Computed values

C2H5 adsorbate on Ru(0001) predosed with 1.3 hfac per square nanometre, 1.59 nm² cell, hfac: hexafluoroacetylacetonate | rev-vdW-DF2 | Bader charge on the adsorbate (net) -0.14 e | Δφ on adsorption -0.24 eV | highest unscaled harmonic adsorbate frequency ω_max 3043 cm⁻¹
cyclo[CCH2CH2CHCHCH2CH2CH] on Ir(111) at a preadsorbed N coverage of 3.7 nm⁻², periodic surface cell of 1.61 square nanometres | rev-vdW-DF2 | Bader charge on the adsorbate (net) -0.12 e | Δφ on adsorption -0.82 eV | highest unscaled harmonic adsorbate frequency ω_max 3000 cm⁻¹
MoO2Cl2 on As-dimer-terminated GaAs(100)-(2×2) with an H coverage of one per dimer, molecularly adsorbed at 0.78 per nm² | r2SCAN+rVV10 | Bader charge on the adsorbate (net, positive for electron loss) -0.39 e | vacuum energy level shift on adsorption 0.89 eV
SiCl4 adsorbed on a silicon-terminated Mo3Si(110) slab precovered with 8.9 oxygen atoms per nm², periodic surface cell of 1.35 square nanometres | rev-vdW-DF2 (remark: the layer has a lower arrangement that the search missed) | Bader charge on the adsorbate (net) 0.02 e | Δφ on adsorption -0.13 eV | highest unscaled harmonic adsorbate frequency ω_max 600 cm⁻¹
SiHI2 on PtSi(011) (axes b < a < c), Si termination, precovered with 10.1 F per nm², periodic surface cell of 1.58 square nanometres | rev-vdW-DF2 (remark: the surface itself rearranges; the layer rearranges into a lower form than its reference; an adsorbed state may be short-lived; the layer has a lower arrangement that the search missed; may include a further rebuilding of the surface) | Bader charge on the adsorbate (net) 0.30 e | Δφ on adsorption -0.33 eV | highest unscaled harmonic adsorbate frequency ω_max 2165 cm⁻¹
SiH4 adsorbed on Si-terminated TaSi2(10-12) precovered with 7.9 CH3 per nm², 1.53 nm² cell | rev-vdW-DF2 (remark: the surface itself rearranges; the layer rearranges into a higher form than its reference, and a lower one may exist; it may split as it lands; the layer has a lower arrangement that the search missed) | Bader charge on the adsorbate (net) -0.73 e | Δφ on adsorption -0.17 eV | highest unscaled harmonic adsorbate frequency ω_max 2163 cm⁻¹
CHCCHCC_ad on the CoAl(110) facet terminated by both Al and Co and already bearing O adatoms at an areal density of 4.4 nm⁻², periodic surface cell of 0.91 square nanometres | rev-vdW-DF2 (remark: the layer rearranges into a lower form than its reference) | Bader charge on the adsorbate (net) -2.08 e | Δφ on adsorption -0.42 eV | highest unscaled harmonic adsorbate frequency ω_max 3042 cm⁻¹
CO2 adsorbed on Si-terminated tetragonal MoSi2(112) precovered with 7.3 O per nm², 1.24 nm² cell | rev-vdW-DF2 (remark: the surface itself rearranges; the layer rearranges into a lower form than its reference; the layer has a lower arrangement that the search missed; may include a further rebuilding of the surface) | Bader charge on the adsorbate (net) -1.55 e | Δφ on adsorption 0.29 eV
Ir(CO) adsorbed on Al/Ir-terminated IrAl(110) precovered with 6.8 Al(CH3) per nm², 1.02 nm² cell | rev-vdW-DF2 | Bader charge on the adsorbate (net) -2.80 e | Δφ on adsorption 0.97 eV | highest unscaled harmonic adsorbate frequency ω_max 1939 cm⁻¹
Ru(Me-amd)(CO) adsorbed on Al/Ru-terminated RuAl(110), Me-amd: N,N'-dimethylacetamidinate | rev-vdW-DF2 | Bader charge on the adsorbate (net) -1.61 e | change in work function due to adsorption of one adsorbate per 1.01 nm² -1.05 eV | highest unscaled harmonic adsorbate frequency ω_max 3041 cm⁻¹
H2O on MnP-type RhSi(011) (axes b < a < c), Si termination, precovered with 12.6 Si per nm², periodic surface cell of 1.58 square nanometres | rev-vdW-DF2 (remark: the surface itself rearranges; the layer rearranges into a higher form than its reference, and a lower one may exist; the search may have missed a lower arrangement of the layer) | Bader charge on the adsorbate (net) -0.15 e | Δφ on adsorption -0.11 eV | highest unscaled harmonic adsorbate frequency ω_max 3231 cm⁻¹
RhCp(CO)2 adsorbed on Rh(211) precovered with 7.9 O per nm², periodic surface cell of 1.78 square nanometres | rev-vdW-DF2 (remark: the layer rearranges into a higher form than its reference, and a lower one may exist; an adsorbate's ring lies on the surface, and has nearly left its metal) | Bader charge on the adsorbate (net) -0.19 e | Δφ on adsorption -0.20 eV | highest unscaled harmonic adsorbate frequency ω_max 3114 cm⁻¹